- LiAuC2 (P-6m2, No. 187), cadmium atom occupying a gold lattice site, 1 out of 12: PET-OMat-S (machine-learned potential) ΔE_sub 0.17 eV
- La2Mn3RhP4 (P-4m2, No. 115), copper atom occupying a manganese lattice site (site 3 of 3), 1 out of 9: hybrid DFT (HSE06) (remark: doubtful: the cells may be in different spin or electronic states, so their differences needn't come from the stated change) ΔE_sub -13.34 eV
- Sr3GaSb3 (P21/c, No. 14), zinc atom occupying a gallium lattice site (site 1 of 2), 1 out of 8: MACE-MPA-0 (machine-learned potential) ΔE_sub 0.00 eV
- B8 magnesium telluride, calcium atom occupying a magnesium lattice site, 1 out of 24: DFT (r2SCAN) ΔE_sub -1.57 eV
- monazite-type LaAsO4 (P21/c), P substituting for As, 1 in 4: MACE-MPA-0 (machine-learned potential) ΔE_sub -3.98 eV
- SnGe5Se5Te (P3m1), In substituting for Sn, 1 in 4: r²SCAN+rVV10+SOC (remark: doubtful: it includes the strain energy of another functional's geometry) ΔE_sub -0.07 eV
- Sr4Pd5Zn3 (P-6m2), In substituting for Zn (site 2 of 2), 1 in 9: SevenNet-l3i5 (machine-learned potential) ΔE_sub -0.19 eV
- alpha-Ti3C2Si, tin atom occupying a silicon lattice site, 1 out of 8: DFT-PBEsol ΔE_sub 0.47 eV
- palladium, substitutional antimony impurity, 1 out of 27: PET-OMat-S (machine-learned potential) ΔE_sub -1.97 eV
- titanium triselenide (P21/m, No. 11), tellurium atom occupying a selenium lattice site (site 3 of 3), 1 out of 24: SOGGA (remark: doubtful: it includes the strain energy of another functional's geometry) ΔE_sub 0.60 eV
- MgZn3S2Te2 (Pm), P substituting for S (next to 1 Mg and 3 Zn), 1 in 8: DFT (LDA) (remark: doubtful: it includes the strain energy of another functional's geometry) ΔE_sub 1.94 eV
- LaGaAl (P63/mmc), In substituting for Al, 1 in 8: PET-MAD-S 1.6 (machine-learned potential) ΔE_sub -0.06 eV
- Mg2SiO4 (P-3m1), Ru substituting for Mg (site 1 of 2), 1 in 8: hybrid DFT (HSE06) ΔE_sub 5.44 eV
- YPt2B (P3212, No. 153), iridium atom occupying a platinum lattice site, 1 out of 18: TM (remark: doubtful: it includes the strain energy of another functional's geometry) ΔE_sub 0.49 eV
- 4H-Ag (P63/mmc), Li substituting for Ag (site 2 of 2), 1 in 36: r²SCAN+SOC ΔE_sub -0.47 eV
- tungstenite (tungsten disulphide) (P63/mmc, No. 194), germanium atom occupying a sulfur lattice site, 1 out of 16: HSE06+D3(BJ) ΔE_sub 4.12 eV
- Hf3TiSe6Te2 (P2/m, No. 10), iodine atom occupying a selenium lattice site (next to 3 Hf), 1 out of 24: HSE06+D3(BJ) ΔE_sub 0.31 eV
- TaFePd14 (P4/mmm), In substituting for Pd (site 4 of 5), 1 in 28: DFT-PBEsol ΔE_sub -0.52 eV
- Mg2RuH4 (Cmcm, No. 63), manganese atom occupying a ruthenium lattice site, 1 out of 8: SCAN+rVV10 (remark: doubtful: it includes the strain energy of another functional's geometry) ΔE_sub 1.72 eV
- Ti2Ni (Fd-3m, No. 227), vanadium atom occupying a titanium lattice site (6-fold site), 1 out of 16: rVV10 (remark: doubtful: it includes the strain energy of another functional's geometry) ΔE_sub 0.26 eV
- AuCu4In (F-43m, No. 216), lead atom occupying an indium lattice site, 1 out of 4: vdW-DF3-opt1 ΔE_sub 0.71 eV
- copper zinc silicon sulfide (Pmn21, No. 31), carbon atom occupying a silicon lattice site, 1 out of 4: DFT (r2SCAN) ΔE_sub 4.21 eV
- barium tungstate (C2/c, No. 15), selenium atom occupying a tungsten lattice site, 1 out of 4: DFT-PBEsol ΔE_sub 5.68 eV
- Ba4Zr3O10 (I4/mmm), P substituting for O (site 3 of 4), 1 in 20: hybrid DFT (HSE06) (remark: doubtful: it includes the strain energy of another functional's geometry) ΔE_sub 5.93 eV
- Ga7P6As (R3m, No. 160), silicon atom occupying a gallium lattice site (site 6 of 7), 1 out of 21: DFT-PBEsol (remark: doubtful: it relaxed to a cell whose proportions differ from the given one's by over 8%) ΔE_sub 1.41 eV
- tin(IV) sulfide (I41/amd, No. 141), sodium atom occupying a tin lattice site, 1 out of 8: LAK (remark: doubtful: it includes the strain energy of another functional's geometry) ΔE_sub 1.59 eV
- Fe3PdNi4 (Pmma, No. 51), ruthenium atom occupying an iron lattice site (site 3 of 3), 1 out of 12: DFT-PBEsol ΔE_sub 0.75 eV
- K3CrO8 (I-42m, No. 121), rubidium atom occupying a potassium lattice site (12-fold site), 1 out of 6: r²SCAN+rVV10 ΔE_sub 0.09 eV
- barium zinc pyrophosphate (P-1, No. 2), lutetium atom occupying a barium lattice site, 1 out of 4: BLYP+D3 (remark: doubtful: it includes the strain energy of another functional's geometry) ΔE_sub 2.81 eV
- La3Ga4Cl (I4/mcm, No. 140), fluorine atom occupying a chlorine lattice site, 1 out of 4: hybrid DFT (HSE06) ΔE_sub -1.46 eV
- In6GaPAs6 (Cm, No. 8), tin atom occupying an arsenic lattice site (site 2 of 6), 1 out of 18: PET-OMat-S (machine-learned potential) ΔE_sub 1.25 eV
- LuZn12 (C2/m, No. 12), indium atom occupying a zinc lattice site (10-fold site), 1 out of 24: hybrid DFT (HSE06) ΔE_sub 0.68 eV